| Formula | Space group | Case | Functional | Remark | Surface formation energy [J m-2] |
|---|---|---|---|---|---|
| AuInZr(210) | No. 216 | - | r2SCAN | - | 1.76 |
| Ba7MgN24W8(100) | No. 1 | - | r2SCAN | may be polar | 0.71 |
| Ga2MgPt2(101) | No. 59 | - | r2SCAN | - | 1.10 |
| Lu8Y7GaO24 | P-3m1 | (10-10) surface | r2SCAN | - | 1.12 |
| Ho2Au2In | P4/mbm | (111) surface | r2SCAN | - | 1.18 |
| MnTa(110) | No. 221 | no spin | r2SCAN | - | 3.32 |
| InSiO3 | P-31m | (0001) surface | r2SCAN | - | 1.28 |
| Co2GaNb(211) | No. 123 | - | r2SCAN+rVV10 | - | 2.57 |
| BaScO3 | Pm-3m | (221) surface | r2SCAN | - | 0.85 |
| B2BaO6Pb(01-12) | No. 148 | - | r2SCAN | - | 0.66 |
| LuIn24Al7N32 | P1 | (001) surface | r2SCAN | - | 1.56 |
| BaIn2Pt(041) | No. 63 | - | r2SCAN | - | 0.71 |